Simulation summary

Within r²SCAN, ZnCu2MgSr (space group Imm2, no. 44) is found to have a L* of 89, a CIELAB a* (+ red, − green) of -3, a b* value of 13 and a CIE 1976 a,b chroma of 13.
Cu9S8 (space group Fm-3m, no. 225) was studied in r²SCAN, where its L* equals 60, its CIELAB a* (+ red, − green) equals 2, its b* value equals 16 and its CIE 1976 a,b chroma equals 16.
Within r²SCAN, Sr3LaCu2O8 (space group Amm2) is found to have a L* of 61, a CIELAB a* (+ red, − green) of 3, a b* value of 8 and a CIE 1976 a,b chroma of 9.
Within r²SCAN, CrNb (space group Pm-3m, no. 221) is found to have a L* of 81, a CIELAB a* (+ red, − green) of -1, a b* value of -1 and a CIE 1976 a,b chroma of 2.
Sn6CoSc2 (space group Cmmm, no. 65) was studied in r²SCAN, where its L* equals 80, its CIELAB a* (+ red, − green) equals 0.00, its b* value equals 2 and its CIE 1976 a,b chroma equals 2.
Ir6NbTi5 (space group Immm, no. 71) was studied in r²SCAN, where its L* equals 81, its CIELAB a* (+ red, − green) equals -1, its b* value equals 1 and its CIE 1976 a,b chroma equals 1.
Within r²SCAN, Pb2EuCa (space group P4/mmm, no. 123) is found to have a L* of 78, a CIELAB a* (+ red, − green) of 5, a b* value of 10 and a CIE 1976 a,b chroma of 11.
RhNiZrMg (space group F-43m, no. 216) was studied in r²SCAN, where its L* equals 72, its CIELAB a* (+ red, − green) equals 1, its b* value equals -1 and its CIE 1976 a,b chroma equals 1.
Ga7Pd4Ca3 (space group C2/m, no. 12) was studied in r²SCAN, where its L* equals 85, its CIELAB a* (+ red, − green) equals -1, its b* value equals 3 and its CIE 1976 a,b chroma equals 4.
Ga3Zn4Ca2Ge (space group P-4m2, no. 115) was studied in r²SCAN, where its L* equals 79, its CIELAB a* (+ red, − green) equals -1, its b* value equals 1 and its CIE 1976 a,b chroma equals 1.
Within r²SCAN, Ni2Th2Te (space group C2/m, no. 12) is found to have a L* of 71, a CIELAB a* (+ red, − green) of 0.00, a b* value of -3 and a CIE 1976 a,b chroma of 3.
Within r²SCAN, ZnRh4Y5 (space group P4/mmm, no. 123) is found to have a L* of 74, a CIELAB a* (+ red, − green) of 8, a b* value of 13 and a CIE 1976 a,b chroma of 15.
Within r²SCAN, Zn4AuAg5 (space group C2/m, no. 12) is found to have a L* of 90, a CIELAB a* (+ red, − green) of 0.00, a b* value of 1 and a CIE 1976 a,b chroma of 1.
Within r²SCAN, Re4YSi2 (space group P42/mnm, no. 136) is found to have a L* of 75, a CIELAB a* (+ red, − green) of 0.00, a b* value of -5 and a CIE 1976 a,b chroma of 5.
ordered PdIn0.25Al0.75 (space group R3, no. 146) was studied in r²SCAN, where its L* equals 76, its CIELAB a* (+ red, − green) equals 5, its b* value equals -1 and its CIE 1976 a,b chroma equals 5.
La2PS (space group R-3m) was studied in r2SCAN+rVV10, where its L* equals 53, its CIELAB a* (+ red, − green) equals -10, its b* value equals -12 and its CIE 1976 a,b chroma equals 16.
Within r²SCAN, Zn4ZrSc3 (space group P4/mmm, no. 123) is found to have a L* of 77, a CIELAB a* (+ red, − green) of 0.00, a b* value of 3 and a CIE 1976 a,b chroma of 3.
AuPtMg4La2 (space group Amm2, no. 38) was studied in r²SCAN, where its L* equals 83, its CIELAB a* (+ red, − green) equals 0.00, its b* value equals 2 and its CIE 1976 a,b chroma equals 2.
Within r²SCAN, PdRh5 (space group Cmmm, no. 65) is found to have a L* of 92, a CIELAB a* (+ red, − green) of 1, a b* value of 3 and a CIE 1976 a,b chroma of 3.
Al2Ti4CO (space group P-3m1, no. 164) was studied in r²SCAN, where its L* equals 76, its CIELAB a* (+ red, − green) equals -3, its b* value equals 6 and its CIE 1976 a,b chroma equals 6.
CuNiCaSi (space group R3m, no. 160) was studied in r²SCAN, where its L* equals 76, its CIELAB a* (+ red, − green) equals 5, its b* value equals 11 and its CIE 1976 a,b chroma equals 12.
Rh5Zn2SiB2 (space group P4/mbm) was studied in r²SCAN, where its L* equals 75, its CIELAB a* (+ red, − green) equals 2, its b* value equals 2 and its CIE 1976 a,b chroma equals 3.
ordered Hf0.75Zr0.25Ir3 (space group P4/mmm, no. 123) was studied in r²SCAN, where its L* equals 75, its CIELAB a* (+ red, − green) equals 3, its b* value equals 1 and its CIE 1976 a,b chroma equals 4.
Within r²SCAN, GaCoCe (space group C2/m, no. 12) is found to have a L* of 76, a CIELAB a* (+ red, − green) of -1, a b* value of 3 and a CIE 1976 a,b chroma of 3.